Relaxed structures from a DFT study of these cases:
- a Si dangling bond (backed by three Si) with added F near the interface of HfO2/SiO2 on Si(001) (model 2)
- a Si dangling bond (backed by three Si) near the interface of HfO2/SiO2 on Si(001) (model 2)

They can include metastable forms and reference structures, such as a clean host or a free molecule. Learned potentials proposed many of the starting structures, and made any amorphous part.

A periodic cell (FH3Hf33O130Si122, charge -2), relaxed in r2SCAN:
289
Lattice="10.8885 0 0 0 10.8885 0 -0.2638 -0.329 39.0348" pbc="T T T"
O 2.737 8.05 0.242
O 7.937 7.976 0.187
O 2.656 2.564 0.338
Si 1.644 6.882 0.614
Si 9.012 9.16 0.576
Si 7.346 1.616 0.66
Si 8.961 3.422 0.747
Si 6.831 6.871 0.697
Si 1.569 1.415 0.754
Si 3.736 3.696 0.814
Si 3.833 9.171 0.759
Si 10.767 8.009 1.749
Si 5.455 2.508 1.869
Si 8.014 5.227 1.924
Si 10.764 2.514 1.974
Si 2.61 5.298 2.079
Si 5.357 8.017 2.097
Si 2.66 10.713 2.051
Si 8.085 10.744 2.055
Si 9.452 6.624 3.217
Si 4.084 1.19 3.328
Si 6.682 3.903 3.341
Si 1.207 9.325 3.279
Si 9.51 1.133 3.409
Si 1.2 3.925 3.36
Si 4.011 6.616 3.422
Si 6.692 9.418 3.417
Si 2.656 2.562 4.641
Si 8.108 7.987 4.638
Si 8.087 2.54 4.666
Si 5.353 5.239 4.74
Si 10.752 5.298 4.69
Si 2.592 7.998 4.669
Si 10.833 10.662 4.74
Si 5.34 10.739 4.774
Si 1.32 1.182 6.031
Si 9.415 3.911 6.05
Si 1.256 6.636 6.044
Si 6.74 6.632 6.032
Si 6.734 1.212 6.074
Si 3.977 3.897 6.081
Si 3.949 9.347 6.063
Si 9.439 9.322 6.07
Si 10.819 2.544 7.362
Si 5.371 2.559 7.423
Si 2.616 5.279 7.402
Si 8.071 5.273 7.406
Si 5.343 7.977 7.376
Si 10.802 7.975 7.418
Si 2.628 10.714 7.425
Si 8.075 10.708 7.401
Si 9.45 1.193 8.741
Si 6.707 9.329 8.745
Si 4.013 1.179 8.756
Si 1.266 3.907 8.753
Si 6.724 3.931 8.794
Si 3.983 6.635 8.774
Si 9.437 6.618 8.768
Si 1.264 9.342 8.78
Si 2.66 2.56 10.073
Si 8.136 2.584 10.114
Si 5.34 5.277 10.134
Si 10.78 5.251 10.108
Si 2.637 8.006 10.142
Si 8.072 7.978 10.104
Si 5.358 10.69 10.087
Si 10.75 10.68 10.099
Si 1.26 1.183 11.353
Si 6.76 1.169 11.381
Si 4.004 3.892 11.487
Si 1.222 6.628 11.458
Si 6.723 6.634 11.492
Si 9.389 9.331 11.506
Si 4.014 9.374 11.505
Si 9.468 3.94 11.557
Si 5.431 2.491 12.744
Si 2.579 10.767 12.742
Si 0.016 2.518 12.787
Si 2.598 5.261 12.775
Si 10.729 7.943 12.844
Si 8.029 10.735 12.819
Si 8.045 5.287 12.907
Si 5.415 8.036 12.853
Si 3.96 1.241 14.078
Si 9.489 1.176 14.094
Si 3.999 6.624 14.077
Si 1.253 9.356 14.081
Si 1.372 3.839 14.215
Si 6.727 3.803 14.222
Si 9.339 6.683 14.347
Si 6.66 9.481 14.309
Si 4.942 4.878 15.271
Si 2.809 8.174 15.341
Si 3.374 3.11 15.384
Si 10.53 4.915 15.358
Si 10.643 10.534 15.417
Si 8.38 2.651 15.513
Si 4.869 10.534 15.522
Si 8.283 8.462 15.669
O 9.426 3.841 15.919
O 3.864 9.293 15.922
O 9.525 9.474 16.03
H 0.404 0.287 16.597
O 2.095 7.463 16.632
O 0.414 5.343 16.72
F 5.311 5.297 16.798
O 8.047 1.879 16.927
O 5.056 0.396 16.986
O 3.798 2.725 16.977
O 7.566 8.317 17.174
Si 1.178 6.484 17.497
Si 4.649 1.694 17.878
O 0.027 7.387 18.195
Si 7.601 1.457 18.419
O 7.575 10.707 18.525
O 6.081 2.06 18.604
O 2.101 5.652 18.556
Si 7.577 9.093 18.593
O 3.595 1.506 19.143
O 3.869 7.466 19.117
O 8.881 8.591 19.442
O 4.189 9.98 19.442
O 8.639 2.039 19.544
O 6.335 8.524 19.515
Si 10.351 7.913 19.59
Si 3.051 6.204 19.716
Si 4.767 8.554 19.901
Si 3.642 0.359 20.244
O 4.15 5.182 20.28
O 0.57 8.793 20.312
O 9.98 6.6 20.548
O 10.473 3.81 20.584
Si 9.639 2.405 20.793
O 6.764 5.822 20.776
O 2.011 6.587 20.941
O 2.226 -0.094 20.956
O 10.72 1.156 20.991
Si 5.402 5.134 21.295
O 4.567 0.717 21.513
O 4.284 8.382 21.466
O 5.564 3.584 21.687
Hf 8.261 6.744 21.659
Hf 1.947 8.534 21.739
O 6.983 10.496 21.71
Hf 0.246 5.272 21.812
Si 1.011 0.569 21.919
O 8.78 2.466 22.183
O 9.129 8.663 22.211
Si 5.704 0.255 22.518
O 6.85 7.999 22.661
Si 7.739 9.4 22.652
O 0.682 10.049 22.706
O 9.179 5.482 22.79
O 5.079 5.78 22.814
O 1.642 1.63 22.917
O 0.567 7.395 22.995
O -0.009 3.775 23.093
O 2.049 5.052 23.146
O 6.107 1.524 23.458
Hf 5.405 3.537 23.622
Hf 4.932 7.736 23.623
O 2.931 8.227 23.552
O 5.43 10.025 23.703
Hf 9.111 3.356 23.916
Hf 10.348 8.911 24.045
O 8.232 10.141 24.009
Hf 1.624 3.229 24.129
O 3.684 2.79 24.313
O 7.196 4.016 24.281
Hf 1.949 6.597 24.483
O 8.929 7.785 25.013
Hf 6.712 0.37 25.213
O -0.12 2.442 25.214
O 3.81 6.545 25.185
O 8.272 1.883 25.267
O 6.136 7.51 25.306
O 0.647 5.258 25.372
O 0.101 10.292 25.435
O 0.652 7.863 25.653
O 5.211 4.341 25.869
O 9.096 4.507 25.925
O 2.06 3.366 26.15
Hf 9.955 6.375 26.129
O 5.84 1.924 26.152
Hf 9.813 0.855 26.277
Hf 3.918 2.679 26.42
Hf 7.173 3.588 26.394
Hf 7.462 8.564 26.502
O 5.72 10.027 26.463
O 8.229 10.481 26.53
Hf 5.155 6.261 26.751
Hf 0.23 3.737 27.022
O 3.3 0.886 27.191
Hf 1.211 9.46 27.157
O 3.089 8.728 27.293
O 6.843 5.223 27.532
O 8.928 7.534 27.516
O 9.727 2.347 27.68
O 0.044 0.063 27.893
O -0.16 5.577 27.877
O 6.201 7.751 27.878
Hf 4.511 10.071 28.142
O 3.803 6.109 28.237
O 7.244 2.788 28.306
O 3.85 3.379 28.332
O 1.111 2.703 28.519
O 0.741 8.074 28.513
Hf 2.821 1.719 29.145
O 6.458 10.067 29.102
Hf 2.718 7.616 29.239
O 2.357 10.242 29.19
Hf 9.916 7.127 29.303
O 4.636 0.834 29.368
Hf 10.473 1.385 29.44
Hf 7.158 4.485 29.52
O 8.602 0.719 29.613
Hf 6.607 1.26 29.558
O 8.87 5.431 29.747
O 4.405 8.57 29.676
Hf 6.357 8.077 29.928
Hf 4.094 4.661 29.992
O 5.889 5.983 29.995
O 8.503 8.378 30.113
O 5.66 3.162 30.261
O 1.413 1.245 30.517
O 2.679 5.956 30.499
O 2.894 3.169 30.819
O 10.48 10.418 30.795
O 10.452 2.845 31.042
O -0.176 6.447 31.014
O 1.851 8.21 31.049
Hf 1.615 10.182 31.177
Hf 8.503 10.285 31.242
O 7.838 3.806 31.375
O 7.025 1.098 31.497
Hf 9.686 4.719 31.575
O 6.737 9.212 31.68
Hf 1.351 2.704 32.028
O 3.366 10.407 32.044
O 4.924 4.692 32.139
Hf 1.549 6.525 32.241
Hf 6.148 2.853 32.321
O 0.799 4.58 32.474
O 5.415 7.381 32.542
O 1.106 0.715 32.916
O 4.729 1.577 32.911
Si 4.75 5.984 33.134
Si 6.173 8.711 33.126
O 8.835 10.33 33.217
Si 4.181 0.119 33.292
O 8.997 5.392 33.28
O 3.192 6.261 33.335
O 0.591 7.604 33.588
O 5.254 9.875 33.765
O 7.398 8.411 34.149
O 6.579 3.336 34.174
Si 1.649 0.911 34.433
O 1.573 2.61 34.375
O 5.617 5.769 34.468
O 3.139 0.337 34.555
Si 8.54 9.525 34.597
Si 9.24 5.153 34.849
O 10.185 3.818 34.987
Si 0.047 7.645 35.096
Si 6.397 4.552 35.205
O 9.916 8.904 35.207
Si 0.792 3.567 35.531
O 10.04 6.367 35.516
O 0.746 0.392 35.648
O 7.875 4.996 35.686
O 1.623 4.905 35.755
O 7.889 10.372 35.828
O 1.339 7.54 36.103
O 5.479 4.261 36.493
Si 1.93 6.164 36.764
O 0.719 2.659 36.86
O 3.549 6.167 36.929
Si 0.218 1.118 37.019
O 9.507 1.063 37.082
Si 8.336 -0.042 37.316
Si 4.681 5.174 37.569
O 7.11 0.663 38.124
O 1.141 5.875 38.158
O 8.985 9.624 38.179
O 0.845 0.448 38.332
H 9.075 3.478 38.393
O 5.759 6.046 38.392
O 3.927 4.094 38.471
H 4.202 9.438 38.586

A periodic cell (FH3Hf33O130Si122, charge -1, net moment 1 μB), relaxed in r2SCAN:
289
Lattice="10.8885 0 0 0 10.8885 0 -0.2638 -0.329 39.0348" pbc="T T T"
O 7.941 7.978 0.187
O 2.735 8.051 0.248
O 2.658 2.564 0.344
Si 1.642 6.88 0.607
Si 9.013 9.165 0.565
Si 1.57 1.412 0.742
Si 7.347 1.62 0.65
Si 8.965 3.427 0.734
Si 6.832 6.872 0.685
Si 3.835 9.172 0.748
Si 3.735 3.701 0.806
Si 10.766 8.011 1.742
Si 5.453 2.512 1.862
Si 8.017 5.228 1.916
Si 10.764 2.515 1.965
Si 2.662 10.713 2.044
Si 8.083 10.746 2.047
Si 2.609 5.299 2.077
Si 5.359 8.018 2.088
Si 9.453 6.625 3.21
Si 4.083 1.191 3.32
Si 6.684 3.905 3.332
Si 1.209 9.325 3.271
Si 9.51 1.134 3.399
Si 1.198 3.926 3.352
Si 4.013 6.616 3.414
Si 6.691 9.419 3.408
Si 2.654 2.56 4.64
Si 8.105 7.989 4.636
Si 8.087 2.54 4.665
Si 5.354 5.237 4.737
Si 10.751 5.297 4.686
Si 2.593 7.996 4.667
Si 10.832 10.662 4.736
Si 5.338 10.739 4.769
Si 1.318 1.179 6.029
Si 9.416 3.912 6.047
Si 1.255 6.634 6.041
Si 6.739 6.631 6.029
Si 6.732 1.21 6.071
Si 3.977 3.896 6.077
Si 3.95 9.347 6.06
Si 9.438 9.323 6.066
Si 10.817 2.542 7.364
Si 5.369 2.557 7.425
Si 2.615 5.278 7.404
Si 8.069 5.272 7.408
Si 5.342 7.976 7.378
Si 10.8 7.973 7.419
Si 2.626 10.713 7.427
Si 8.074 10.708 7.403
Si 9.448 1.192 8.742
Si 6.706 9.328 8.746
Si 4.012 1.177 8.757
Si 1.264 3.905 8.753
Si 6.721 3.93 8.794
Si 3.982 6.633 8.774
Si 9.435 6.616 8.77
Si 1.262 9.341 8.781
Si 2.656 2.557 10.078
Si 8.132 2.581 10.119
Si 10.778 5.248 10.112
Si 5.338 5.277 10.137
Si 2.634 8.002 10.146
Si 8.07 7.975 10.11
Si 5.356 10.689 10.092
Si 10.748 10.679 10.104
Si 1.257 1.18 11.359
Si 6.757 1.167 11.387
Si 4 3.89 11.488
Si 1.221 6.622 11.462
Si 6.72 6.631 11.495
Si 9.388 9.329 11.51
Si 4.013 9.37 11.507
Si 9.464 3.938 11.56
Si 2.576 10.763 12.749
Si 0.011 2.515 12.795
Si 5.427 2.488 12.751
Si 2.595 5.258 12.784
Si 8.027 10.733 12.828
Si 8.04 5.285 12.913
Si 10.727 7.938 12.852
Si 5.414 8.032 12.86
Si 3.955 1.238 14.082
Si 9.487 1.172 14.103
Si 3.999 6.621 14.085
Si 1.251 9.353 14.087
Si 1.361 3.838 14.223
Si 6.722 3.799 14.229
Si 6.659 9.477 14.317
Si 9.332 6.681 14.352
Si 4.942 4.875 15.285
Si 2.806 8.168 15.349
Si 3.369 3.105 15.395
Si 10.519 4.913 15.366
Si 10.643 10.531 15.428
Si 8.371 2.643 15.524
Si 4.866 10.533 15.53
Si 8.279 8.457 15.682
O 9.415 3.838 15.918
O 3.863 9.29 15.92
O 9.522 9.469 16.03
H 0.404 0.281 16.608
O 2.094 7.45 16.632
O 0.4 5.343 16.724
F 5.301 5.287 16.813
O 8.037 1.869 16.932
O 5.053 0.395 16.987
O 3.8 2.724 16.98
O 7.567 8.308 17.183
Si 1.17 6.48 17.502
Si 4.644 1.69 17.887
O 0.021 7.395 18.188
Si 7.596 1.445 18.428
O 7.573 10.695 18.527
O 6.076 2.05 18.611
O 2.091 5.638 18.551
Si 7.569 9.082 18.605
O 3.58 1.495 19.137
O 3.868 7.441 19.095
O 4.162 9.964 19.418
O 8.638 2.023 19.545
O 6.319 8.522 19.515
O 8.863 8.567 19.464
Si 10.346 7.906 19.591
Si 3.05 6.184 19.706
Si 4.747 8.542 19.883
Si 3.633 0.343 20.234
O 4.149 5.159 20.262
O 0.561 8.79 20.312
O 9.986 6.589 20.541
O 10.471 3.785 20.586
Si 9.639 2.38 20.796
O 6.763 5.804 20.755
O 2.013 6.575 20.929
O 2.226 -0.113 20.961
O 10.72 1.132 20.989
Si 5.404 5.113 21.276
O 4.253 8.372 21.444
O 4.577 0.705 21.485
Hf 8.255 6.735 21.635
O 5.574 3.565 21.674
Hf 1.956 8.516 21.722
Hf 0.236 5.251 21.809
O 6.988 10.493 21.75
Si 1.008 0.547 21.921
O 8.78 2.429 22.186
O 9.108 8.669 22.257
Si 5.679 0.237 22.526
O 6.817 7.963 22.624
Si 7.693 9.362 22.688
O 0.678 10.026 22.71
O 9.163 5.466 22.761
O 5.07 5.756 22.797
O 1.638 1.608 22.921
O 0.566 7.363 22.983
O -0.023 3.765 23.102
O 2.045 5.025 23.132
O 6.063 1.506 23.477
O 2.911 8.203 23.538
Hf 5.395 3.557 23.61
Hf 4.915 7.733 23.612
O 5.362 9.994 23.679
Hf 9.099 3.325 23.917
Hf 10.381 8.859 24.035
Hf 1.61 3.207 24.129
O 8.079 10.025 24.117
O 3.68 2.811 24.317
O 7.19 3.996 24.275
Hf 1.96 6.564 24.47
O 8.957 7.719 24.98
Hf 6.67 0.391 25.237
O -0.135 2.412 25.209
O 3.817 6.545 25.178
O 8.26 1.861 25.27
O 6.143 7.523 25.273
O 0.658 5.228 25.368
O 0.061 10.252 25.431
O 0.66 7.829 25.626
O 5.215 4.372 25.862
O 9.094 4.487 25.914
Hf 9.974 6.34 26.128
O 5.828 1.952 26.169
O 2.042 3.332 26.152
Hf 9.805 0.834 26.292
Hf 3.922 2.738 26.416
Hf 7.17 3.602 26.397
Hf 7.515 8.561 26.423
O 5.699 10.036 26.447
O 8.209 10.492 26.567
Hf 5.169 6.298 26.752
Hf 0.219 3.709 27.026
O 3.102 8.777 27.234
Hf 1.204 9.424 27.162
O 3.335 0.961 27.258
O 6.844 5.236 27.531
O 8.965 7.554 27.482
O 9.73 2.324 27.688
O 6.281 7.774 27.829
O 0.074 0.06 27.89
O -0.183 5.543 27.874
Hf 4.493 10.12 28.137
O 7.244 2.798 28.304
O 3.869 3.49 28.323
O 3.834 6.197 28.252
O 1.111 2.729 28.539
O 0.746 8.009 28.481
O 6.466 10.119 29.074
Hf 2.888 1.875 29.172
O 2.328 10.046 29.202
Hf 9.927 7.116 29.299
Hf 2.723 7.712 29.274
O 4.609 0.837 29.438
Hf 10.512 1.376 29.451
Hf 7.167 4.491 29.519
O 8.615 0.765 29.65
Hf 6.606 1.272 29.572
O 4.462 8.606 29.649
O 8.874 5.435 29.752
Hf 6.412 8.125 29.866
Hf 4.13 4.774 30.005
O 5.933 6.034 29.992
O 8.551 8.422 30.076
O 5.649 3.197 30.257
O 1.502 1.246 30.495
O 2.712 6.031 30.525
O 2.9 3.267 30.814
O 10.503 10.467 30.801
O 10.49 2.833 31.05
O -0.164 6.429 31.007
O 1.817 8.219 31.094
Hf 1.634 10.188 31.192
Hf 8.524 10.309 31.251
O 7.847 3.79 31.363
O 6.998 1.101 31.513
Hf 9.697 4.705 31.576
O 6.778 9.182 31.666
Hf 1.385 2.718 32.031
O 4.949 4.753 32.134
O 3.387 10.376 32.061
Hf 6.132 2.877 32.313
Hf 1.546 6.523 32.265
O 0.8 4.577 32.491
O 5.352 7.442 32.615
O 1.135 0.732 32.912
O 4.66 1.636 32.862
Si 6.182 8.746 33.124
Si 4.741 6.015 33.167
O 8.855 10.343 33.222
Si 4.194 0.154 33.277
O 9.001 5.374 33.28
O 3.172 6.232 33.376
O 0.572 7.599 33.599
O 5.332 9.974 33.743
O 6.558 3.329 34.173
O 7.403 8.427 34.15
Si 1.673 0.921 34.432
O 1.591 2.619 34.38
O 5.623 5.772 34.487
O 3.163 0.351 34.556
Si 8.546 9.535 34.598
Si 9.241 5.142 34.852
O 10.192 3.812 34.996
Si 0.034 7.644 35.106
Si 6.394 4.544 35.207
O 9.912 8.909 35.224
Si 0.802 3.568 35.532
O 10.027 6.365 35.524
O 0.76 0.395 35.639
O 7.877 4.971 35.688
O 1.626 4.909 35.757
O 7.892 10.389 35.824
O 1.328 7.543 36.113
O 5.477 4.253 36.499
Si 1.93 6.167 36.759
O 0.735 2.659 36.862
O 3.549 6.176 36.928
Si 0.231 1.118 37.009
O 9.52 1.069 37.085
Si 8.344 -0.031 37.307
Si 4.679 5.178 37.559
O 7.117 0.672 38.12
O 1.145 5.871 38.157
O 8.985 9.633 38.176
O 0.855 0.443 38.324
H 9.074 3.48 38.379
O 5.759 6.048 38.386
O 3.92 4.106 38.471
H 4.202 9.437 38.573

A periodic cell (FH3Hf33O130Si122), relaxed in r2SCAN:
289
Lattice="10.8885 0 0 0 10.8885 0 -0.2638 -0.329 39.0348" pbc="T T T"
O 7.942 7.978 0.182
O 2.734 8.059 0.24
O 2.655 2.567 0.338
Si 9.013 9.169 0.542
Si 7.344 1.621 0.622
Si 1.643 6.884 0.575
Si 1.563 1.416 0.72
Si 8.961 3.432 0.705
Si 6.829 6.873 0.664
Si 3.836 9.182 0.723
Si 3.736 3.705 0.78
Si 10.767 8.014 1.717
Si 5.452 2.516 1.839
Si 10.759 2.524 1.942
Si 8.016 5.23 1.895
Si 2.66 10.719 2.023
Si 8.082 10.751 2.026
Si 2.609 5.305 2.052
Si 5.358 8.025 2.067
Si 9.452 6.63 3.186
Si 1.208 9.33 3.247
Si 4.08 1.197 3.297
Si 1.195 3.934 3.327
Si 6.683 3.909 3.309
Si 9.507 1.141 3.376
Si 4.011 6.622 3.389
Si 6.688 9.427 3.385
Si 8.085 2.546 4.649
Si 2.651 2.567 4.621
Si 2.592 8.001 4.649
Si 8.103 7.996 4.615
Si 5.353 5.244 4.717
Si 10.75 5.305 4.666
Si 10.83 10.669 4.713
Si 5.336 10.747 4.75
Si 1.314 1.184 6.008
Si 9.416 3.92 6.028
Si 1.253 6.64 6.024
Si 6.737 6.638 6.009
Si 9.436 9.331 6.046
Si 3.949 9.354 6.041
Si 6.73 1.216 6.053
Si 3.975 3.904 6.057
Si 10.815 2.547 7.352
Si 5.367 2.565 7.412
Si 2.614 5.286 7.392
Si 8.068 5.281 7.395
Si 5.343 7.984 7.366
Si 10.798 7.982 7.407
Si 2.624 10.721 7.413
Si 8.072 10.716 7.393
Si 4.008 1.186 8.745
Si 9.446 1.2 8.733
Si 1.262 3.912 8.74
Si 6.704 9.338 8.737
Si 6.719 3.94 8.781
Si 3.983 6.641 8.763
Si 9.432 6.626 8.759
Si 1.258 9.352 8.771
Si 2.651 2.562 10.077
Si 8.126 2.59 10.117
Si 5.343 5.291 10.137
Si 10.778 5.257 10.11
Si 2.631 8.009 10.145
Si 8.066 7.984 10.112
Si 5.355 10.701 10.091
Si 10.747 10.69 10.105
Si 1.255 1.186 11.364
Si 6.753 1.179 11.391
Si 4.002 3.899 11.481
Si 1.225 6.623 11.463
Si 6.72 6.642 11.503
Si 9.389 9.337 11.512
Si 4.013 9.377 11.505
Si 9.462 3.945 11.557
Si 0.006 2.52 12.806
Si 5.425 2.5 12.767
Si 2.596 5.267 12.799
Si 8.025 10.744 12.843
Si 2.577 10.772 12.761
Si 8.043 5.298 12.929
Si 10.733 7.944 12.867
Si 5.413 8.042 12.877
Si 3.952 1.25 14.096
Si 9.483 1.186 14.12
Si 3.994 6.635 14.107
Si 1.253 9.364 14.1
Si 1.348 3.849 14.234
Si 6.723 3.813 14.243
Si 6.656 9.49 14.332
Si 9.334 6.695 14.372
Si 4.941 4.887 15.31
Si 3.361 3.11 15.427
Si 10.525 4.931 15.393
Si 2.795 8.178 15.383
Si 10.645 10.544 15.445
Si 8.368 2.656 15.552
Si 4.864 10.551 15.556
Si 8.272 8.47 15.708
O 9.41 3.859 15.918
O 3.862 9.302 15.92
O 9.524 9.477 16.024
H 0.409 0.293 16.622
O 0.44 5.335 16.73
O 2.066 7.476 16.655
F 5.288 5.29 16.835
O 8.036 1.882 16.947
O 5.037 0.419 17
O 3.794 2.738 16.999
O 7.554 8.328 17.191
Si 1.173 6.48 17.542
Si 4.639 1.706 17.921
O -0.002 7.354 18.22
Si 7.594 1.46 18.454
O 7.546 10.712 18.522
O 6.076 2.077 18.616
O 2.124 5.645 18.558
Si 7.568 9.099 18.626
O 3.856 7.479 19.108
O 3.577 1.511 19.161
O 8.89 8.621 19.438
O 4.197 9.996 19.435
O 6.324 8.52 19.523
O 8.642 2.034 19.555
Si 10.336 7.906 19.622
Si 3.064 6.207 19.73
Si 4.753 8.562 19.905
Si 3.633 0.355 20.262
O 4.182 5.197 20.269
O 0.575 8.782 20.311
O 10.461 3.817 20.58
O 9.955 6.603 20.58
Si 9.642 2.409 20.814
O 6.792 5.803 20.797
O 2.014 6.577 20.941
O 2.22 -0.108 20.962
O 10.726 1.162 21.005
Si 5.417 5.13 21.307
O 4.566 0.72 21.517
O 4.259 8.389 21.461
O 5.559 3.578 21.693
Hf 8.263 6.715 21.729
Hf 1.948 8.524 21.749
O 6.974 10.486 21.723
Hf 0.251 5.255 21.836
Si 1.009 0.559 21.933
O 8.77 2.462 22.192
O 9.115 8.658 22.236
Si 5.692 0.244 22.532
O 6.832 7.982 22.663
Si 7.716 9.383 22.669
O 0.668 10.034 22.708
O 9.206 5.453 22.841
O 5.081 5.781 22.817
O 1.662 1.599 22.937
O 0.568 7.381 22.998
O 0.007 3.724 23.074
O 2.046 5.04 23.147
O 6.1 1.512 23.47
Hf 5.408 3.533 23.632
Hf 4.925 7.735 23.641
O 2.921 8.217 23.557
O 5.402 10.01 23.703
Hf 9.124 3.346 23.931
Hf 1.631 3.209 24.136
Hf 10.365 8.89 24.058
O 8.166 10.095 24.053
O 3.688 2.786 24.321
O 7.204 4.003 24.283
Hf 1.956 6.581 24.491
O 8.946 7.75 25.002
Hf 6.701 0.381 25.231
O -0.116 2.428 25.22
O 3.819 6.546 25.188
O 8.274 1.871 25.274
O 6.151 7.509 25.302
O 0.643 5.241 25.361
O 0.092 10.278 25.434
O 0.656 7.849 25.644
O 5.216 4.344 25.87
O 9.101 4.492 25.931
Hf 9.966 6.353 26.135
O 5.84 1.929 26.16
O 2.062 3.364 26.154
Hf 9.814 0.846 26.29
Hf 3.918 2.685 26.431
Hf 7.177 3.59 26.402
Hf 7.481 8.551 26.487
O 5.728 10.013 26.451
O 8.226 10.475 26.541
Hf 5.165 6.26 26.759
Hf 0.234 3.722 27.033
O 3.31 0.888 27.195
Hf 1.224 9.458 27.17
O 3.1 8.723 27.286
O 6.852 5.226 27.533
O 8.947 7.54 27.506
O 9.73 2.339 27.686
O 0.053 0.06 27.896
O -0.154 5.569 27.877
O 6.229 7.753 27.869
Hf 4.517 10.069 28.142
O 3.816 6.108 28.24
O 7.247 2.788 28.308
O 3.856 3.381 28.338
O 1.118 2.697 28.523
O 0.751 8.063 28.509
O 6.462 10.067 29.099
Hf 2.831 1.721 29.151
Hf 2.727 7.614 29.242
O 2.358 10.222 29.181
Hf 9.924 7.125 29.307
O 4.639 0.827 29.372
Hf 10.48 1.38 29.448
Hf 7.166 4.482 29.526
O 8.606 0.718 29.615
Hf 6.611 1.257 29.56
O 8.877 5.432 29.745
O 4.416 8.568 29.668
Hf 6.367 8.076 29.925
Hf 4.103 4.661 30
O 5.899 5.985 29.995
O 8.51 8.377 30.105
O 5.665 3.159 30.265
O 1.424 1.238 30.516
O 2.688 5.955 30.503
O 2.901 3.168 30.82
O 10.486 10.415 30.789
O 10.461 2.844 31.04
O -0.168 6.444 31.013
O 1.86 8.205 31.05
Hf 1.62 10.175 31.176
Hf 8.508 10.279 31.233
O 7.845 3.803 31.376
O 7.025 1.091 31.498
Hf 9.692 4.716 31.574
O 6.743 9.202 31.678
Hf 1.358 2.701 32.025
O 3.371 10.408 32.042
O 4.929 4.69 32.142
Hf 1.556 6.52 32.241
Hf 6.153 2.845 32.321
O 0.803 4.576 32.48
O 5.409 7.379 32.549
O 1.105 0.709 32.91
O 4.729 1.58 32.923
Si 4.75 5.98 33.138
Si 6.172 8.707 33.123
O 8.848 10.324 33.208
Si 4.185 0.117 33.291
O 9.003 5.392 33.281
O 3.19 6.251 33.348
O 0.588 7.609 33.579
O 5.261 9.875 33.765
O 7.399 8.407 34.148
O 6.6 3.329 34.174
Si 1.651 0.901 34.422
O 1.578 2.6 34.373
O 5.618 5.762 34.474
O 3.137 0.324 34.556
Si 8.544 9.519 34.579
Si 9.246 5.152 34.847
O 10.187 3.813 34.994
Si 0.045 7.647 35.083
Si 6.412 4.547 35.193
O 9.91 8.9 35.215
Si 0.798 3.561 35.517
O 10.053 6.361 35.519
O 0.736 0.386 35.636
O 1.636 4.896 35.742
O 7.883 4.998 35.692
O 7.892 10.383 35.806
O 1.341 7.546 36.093
O 5.494 4.251 36.49
Si 1.934 6.165 36.727
O 0.728 2.659 36.857
O 3.552 6.177 36.914
Si 0.217 1.122 36.994
O 9.506 1.079 37.09
Si 8.336 -0.031 37.282
Si 4.683 5.177 37.532
O 7.105 0.664 38.104
O 1.151 5.874 38.135
O 8.98 9.636 38.161
O 0.841 0.444 38.316
H 9.073 3.494 38.355
O 5.752 6.051 38.376
O 3.924 4.106 38.452
H 4.203 9.448 38.552
